Q: What does HSE06 on r2SCAN geometries give for an O atom (bonded to 1 In and 2 Ga; to 1 In, 2 Ga and 1 Zn without the defect; 3.97 Å from the defect) at interstitial H (charge -1; as a hydroxyl; nearest metals Ga at 2.2 Å, Zn at 2.4 Å, Ga at 2.4 Å, In at 2.9 Å and Ga at 3.0 Å) in InGaZnO4 (amorphous) (remark: such values missed their lab check; a learned potential made the glass; metals trap two of the electrons, and in HSE06 such forms are almost never as stable as charge +1; includes a lasting rearrangement of the glass)?
A: The ¹⁷O QCC (C_Q) is 5.42 MHz.